Within MACE-MPA-0 (machine-learned potential), ZrPd₂Co in P4/mmm, no. 123 is found to have a c44 of 96.99 GPa, a Voigt-Reuss-Hill Poisson ratio ν_VRH of 0.296, an isotropic aggregate VP of 5.445 km/s, a transverse sound velocity vt of the polycrystalline aggregate of 2.929 km/s and a Debye characteristic temperature from elastic data of 390.7 K. Fe₄Ni in I4/m, no. 87 was studied in EAM (force field), where its c44 equals 112.1 GPa, its Voigt-Reuss-Hill Poisson ratio ν_VRH equals 0.318, its isotropic aggregate VP equals 5.605 km/s, its transverse sound velocity vt of the polycrystalline aggregate equals 2.898 km/s and its Debye characteristic temperature from elastic data equals 425.8 K. Zr₄RhCo in I422, no. 97 was studied in PET-OMat-S (machine-learned potential), where its c44 equals 14.62 GPa, its Voigt-Reuss-Hill Poisson ratio ν_VRH equals 0.454, its isotropic aggregate VP equals 4.088 km/s, its transverse sound velocity vt of the polycrystalline aggregate equals 1.192 km/s and its Debye characteristic temperature from elastic data equals 150.9 K. Within MACE-MPA-0 (machine-learned potential), KLuO₂ in P6₃/mmc, no. 194 is found to have a c44 of 31.56 GPa, a Voigt-Reuss-Hill Poisson ratio ν_VRH of 0.253, an isotropic aggregate VP of 4.844 km/s, a transverse sound velocity vt of the polycrystalline aggregate of 2.784 km/s and a Debye characteristic temperature from elastic data of 369.1 K.